Calculated properties

Ru4MoHf5 [P4/mmm] by r2SCAN → Hf 5d orbital occupancy per atom 2.9, occupied Hf 5d band center relative to the Fermi level -2.58 eV, Mo 4d orbital occupancy per atom 5.4, occupied Mo 4d band center relative to the Fermi level -1.58 eV, Ru 4d orbital occupancy per atom 7.4, occupied Ru 4d band center relative to the Fermi level -2.61 eV
InScO3 [R-3] by r2SCAN → Sc 3d orbital occupancy per atom 1.2, scandium 3d band centre (filled states only, valence band top at zero) -2.12 eV, In 5s orbital occupancy per atom 0.5, indium 5s band centre (filled states only, valence band top at zero) -4.46 eV, In 5p orbital occupancy per atom 0.7, indium 5p band centre (filled states only, valence band top at zero) -2.73 eV
C4H2ClF6N3O [P-1] by r2SCAN+rVV10 → C 2p orbital occupancy per atom 1.7, carbon 2p band centre (filled states only, valence band top at zero) -7.06 eV, H 1s orbital occupancy per atom 0.4, hydrogen 1s band centre (filled states only, valence band top at zero) -7.80 eV, O 2p orbital occupancy per atom 4.5, oxygen 2p band centre (filled states only, valence band top at zero) -4.67 eV
Pu2NpRb3S6 [C2/m] by r2SCAN+rVV10 → Pu 5f orbital occupancy per atom 5.3, plutonium 5f band centre (filled states only, valence band top at zero) -0.82 eV, S 3p orbital occupancy per atom 4.7, sulfur 3p band centre (filled states only, valence band top at zero) -3.00 eV
lead chlorocarbonate [P4/mbm] by r2SCAN → O 2p orbital occupancy per atom 4.7, oxygen 2p band centre (filled states only, valence band top at zero) -3.36 eV, Cl 3p orbital occupancy per atom 5.5, chlorine 3p band centre (filled states only, valence band top at zero) -1.45 eV
antifluorite N2H8ReBr6 by r2SCAN+rVV10 → Br 4p orbital occupancy per atom 5.4, bromine 4p band centre (filled states only, valence band top at zero) -2.33 eV
Pd3PtGe [C2/m] by r2SCAN → Pd 4d orbital occupancy per atom 9.3, occupied Pd 4d band center relative to the Fermi level -2.76 eV, Pt 5d orbital occupancy per atom 9.0, occupied Pt 5d band center relative to the Fermi level -3.32 eV, Ge 4s orbital occupancy per atom 1.4, occupied Ge 4s band center relative to the Fermi level -9.70 eV
Al12AuLa4 [Im-3m] by r2SCAN → La 5d orbital occupancy per atom 2.7, occupied La 5d band center relative to the Fermi level -2.37 eV, La 4f orbital occupancy per atom 0.1, occupied La 4f band center relative to the Fermi level -1.44 eV, Au 5d orbital occupancy per atom 9.5, occupied Au 5d band center relative to the Fermi level -5.55 eV
NiCoFe14 [Cmmm] by r2SCAN → Fe 3d orbital occupancy per atom 6.8, occupied Fe 3d band center relative to the Fermi level -2.44 eV, Co 3d orbital occupancy per atom 7.8, occupied Co 3d band center relative to the Fermi level -2.61 eV, Ni 3d orbital occupancy per atom 8.7, occupied Ni 3d band center relative to the Fermi level -3.04 eV
Cr3GaMn2Se8 [R-3m] by r2SCAN → Mn 3d orbital occupancy per atom 5.3, manganese 3d band centre (filled states only, valence band top at zero) -3.18 eV, Ga 4s orbital occupancy per atom 1.1, gallium 4s band centre (filled states only, valence band top at zero) -7.04 eV, Ga 4p orbital occupancy per atom 1.7, Cr 3d orbital occupancy per atom 4.7
HgLiKBr4 [P2_1/m] by r2SCAN+rVV10 → K 3p orbital occupancy per atom 6.0, potassium 3p band centre (filled states only, valence band top at zero) -12.27 eV, Hg 5d orbital occupancy per atom 10, mercury 5d band centre (filled states only, valence band top at zero) -5.63 eV, Br 4p orbital occupancy per atom 5.6, bromine 4p band centre (filled states only, valence band top at zero) -1.34 eV
nickel selenite [C2/m] by r2SCAN+U+rVV10 → Ni 3d orbital occupancy per atom 8.2, nickel 3d band centre (filled states only, valence band top at zero) -2.79 eV, Se 4p orbital occupancy per atom 2.1, selenium 4p band centre (filled states only, valence band top at zero) -5.13 eV, O 2p orbital occupancy per atom 5.0, oxygen 2p band centre (filled states only, valence band top at zero) -3.25 eV
In4Rb [I4/mmm] by r2SCAN → Rb 4p orbital occupancy per atom 6.0, occupied Rb 4p band center relative to the Fermi level -12.06 eV, In 5s orbital occupancy per atom 1.2, occupied In 5s band center relative to the Fermi level -5.29 eV, In 5p orbital occupancy per atom 2.0, occupied In 5p band center relative to the Fermi level -2.57 eV
CrLi6H8 [Fm-3m] by r2SCAN → Cr 3d orbital occupancy per atom 4.9, occupied Cr 3d band center relative to the Fermi level -3.74 eV, H 1s orbital occupancy per atom 1.5, occupied H 1s band center relative to the Fermi level -5.46 eV
La2Ru2Sn [C2/c] by r2SCAN → Sn 5s orbital occupancy per atom 1.3, occupied Sn 5s band center relative to the Fermi level -7.83 eV, Sn 5p orbital occupancy per atom 2.7, occupied Sn 5p band center relative to the Fermi level -2.65 eV
Ac2PbSi2S8 [Cc] by r2SCAN+rVV10 → Si 3p orbital occupancy per atom 2.2, S 3p orbital occupancy per atom 4.6, sulfur 3p band centre (filled states only, valence band top at zero) -2.06 eV
Tl2HCl3 [P-1] by r2SCAN+rVV10 → Tl 6s orbital occupancy per atom 1.9, thallium 6s band centre (filled states only, valence band top at zero) -3.12 eV, Tl 6p orbital occupancy per atom 0.7, H 1s orbital occupancy per atom 0.5, hydrogen 1s band centre (filled states only, valence band top at zero) -6.13 eV, Cl 3p orbital occupancy per atom 5.4
C20H25NO5 [P1] by r2SCAN+rVV10 → N 2p orbital occupancy per atom 3.4, nitrogen 2p band centre (filled states only, valence band top at zero) -3.65 eV
RhIrGaAl [F-43m] by r2SCAN → Ga 4p orbital occupancy per atom 2.2, occupied Ga 4p band center relative to the Fermi level -5.38 eV, Al 3p orbital occupancy per atom 2.0, occupied Al 3p band center relative to the Fermi level -5.37 eV
SrCa6Zn2 [C2/m] by r2SCAN → Zn 3d orbital occupancy per atom 10, occupied Zn 3d band center relative to the Fermi level -7.13 eV
NiGa2TeO6 [C2/c] by r2SCAN+U → Ni 3d orbital occupancy per atom 8.2, nickel 3d band centre (filled states only, valence band top at zero) -3.15 eV, Ga 4s orbital occupancy per atom 0.5, gallium 4s band centre (filled states only, valence band top at zero) -6.31 eV, Ga 4p orbital occupancy per atom 0.8, gallium 4p band centre (filled states only, valence band top at zero) -4.21 eV
Mg3NiIn3Ge2 [P-62m] by r2SCAN → Ni 3d orbital occupancy per atom 9.0, occupied Ni 3d band center relative to the Fermi level -2.04 eV, In 5s orbital occupancy per atom 1.2, occupied In 5s band center relative to the Fermi level -6.16 eV, In 5p orbital occupancy per atom 2.5, occupied In 5p band center relative to the Fermi level -3.93 eV
Al11MnLa [C2/m] by r2SCAN → La 5d orbital occupancy per atom 2.4, occupied La 5d band center relative to the Fermi level -2.67 eV, La 4f orbital occupancy per atom 0.2, occupied La 4f band center relative to the Fermi level -1.25 eV, Mn 3d orbital occupancy per atom 5.9, occupied Mn 3d band center relative to the Fermi level -2.34 eV
InZnHf2 [P4/mmm] by r2SCAN → In 5p orbital occupancy per atom 2.6, occupied In 5p band center relative to the Fermi level -2.90 eV